DFT results

At the DFT-r2SCAN level, a Si_O center in trigonal FOY (remark: this charge state isn't settled) shows a distance from the Si atom to its nearest neighbour, Y (charge -1) of 2.55 Å, a displacement of the Si atom from the lattice site (charge -1) of 0.50 Å, a distance from the Si atom to its nearest neighbour, Y (charge -2) of 2.52 Å, a displacement of the Si atom from the lattice site (charge -2) of 0.62 Å, a distance from the Si atom to its nearest neighbour, Y (charge -3) of 2.53 Å and a displacement of the Si atom from the lattice site (charge -3) of 0.63 Å.